In3Hg3As2PSe3 (space group Cm), +4.5% biaxial strain parallel to (010) / HSE06 / strain energy: 37.78 meV atom⁻¹ / ⟨σ_∥⟩ (tension positive): 4.117 GPa
cristobalite-type germanium dioxide (space group P41212), +2.25% [100] uniaxial strain / r2SCAN+D3(BJ)-ATM / strain energy: 1.028 meV atom⁻¹ / uniaxial stress (tension positive): 1.011 GPa
SeTe2 (space group P1), +1% biaxial strain parallel to (001) / rVV10 / strain energy: 1.491 meV atom⁻¹ / ⟨σ_∥⟩ (tension positive): 0.728 GPa
AlN (space group F-43m), +1.2% shear strain between [001] and [110] / BEEF-vdW / strain energy: 0.883 meV atom⁻¹ / shearing stress (τ): 2.202 GPa